Simulation summary

We ran DD-PBE0 on HSE06 geometries on Rh at a substitutional site in cubic diamond (C) (charge 0, spin 1/2, about C3v symmetry, nucleus: Rh with 12 C at 1.83 to 2.57 Å, part of the defect, 1.83 Å from the atom with the most spin) (remark: transition-metal guests' couplings missed their lab check; the orbital term is left out, and may be large) and found that its ¹⁰³Rh isotropic hyperfine coupling constant A<sub>iso</sub> is -9.26 MHz and its anisotropic ¹⁰³Rh hyperfine constant b (A∥ = a + 2b) is -35.6 MHz.